compound  space group  case  method  remark  result
β-Ga2O3  C2/m  interstitial N, neutral, 1 unpaired electron, averaged over directions  r2SCAN + T-matrix and Boltzmann transport  this method missed its lab check; leaves out scattering by the defect's spin or reorientation  threshold defect concentration (lowering the lattice thermal conductivity at 300 K by 10%) 8.4e+19 cm⁻³
GaAs  -  interstitial Co atom, q = +1, 2 unpaired spins, without phonon-carrier scattering  HSE06 (partly with r2SCAN force constants) + T-matrix and Boltzmann transport  the same calculation in r2SCAN missed its lab check on dopants that give free carriers; the defect's scattering is probably a little low; leaves out scattering by the defect's spin or reorientation  threshold defect concentration (lowering the lattice thermal conductivity at 300 K by 10%) 3.4e+19 cm⁻³; threshold defect concentration (lowering the lattice thermal conductivity at 300 K by 50%) 5e+20 cm⁻³
β-Si₃N₄  -  S substituting for N, N 2c site on the threefold axis, -1 charge state, free-carrier scattering neglected, directionally averaged  r2SCAN + T-matrix and Boltzmann transport  this method missed its lab check on dopants that give free carriers; the defect's scattering is probably a little low; this method makes the pure crystal's conductivity far too high; a defect's relative effect may be much too large  threshold defect concentration (lowering the lattice thermal conductivity at 300 K by 10%) 6.5e+18 cm⁻³; threshold defect concentration (lowering the lattice thermal conductivity at 300 K by 50%) 1e+20 cm⁻³
3C-SiC  F-43m  interstitial N atom, q = +1, 2 unpaired spins, without phonon-carrier scattering  HSE06 (partly with r2SCAN force constants) + T-matrix and Boltzmann transport  the same calculation in r2SCAN missed its lab check on dopants that give free carriers; the defect's scattering is probably a little low; leaves out scattering by the defect's spin or reorientation; may not be converged in the phonon mesh; from a small supercell, whose images affect the defect strongly  threshold defect concentration (lowering the lattice thermal conductivity at 300 K by 10%) 5.5e+18 cm⁻³; threshold defect concentration (lowering the lattice thermal conductivity at 300 K by 50%) 9.9e+19 cm⁻³